At the Boltzmann equation in the hybrid HSE06, with Al's mass set to 114.8 level, Al1 Sb1 Te1 Zn1 in R3m (temperature: 300, grain: 20, mass of: Al, mass: 114.8) shows an average lattice thermal conductivity at room temperature for a grain size of 20 nm (BTE, HSE06, atomic mass of one element changed) of 3.07 W/mK.
At the Boltzmann equation in the hybrid HSE06, with As's mass set to 28.1 level, RhAs2 in P21/c (temperature: 300, grain: 20, mass of: As, mass: 28.1) shows an average lattice thermal conductivity at room temperature for a grain size of 20 nm (BTE, HSE06, atomic mass of one element changed) of 6.90 W/mK.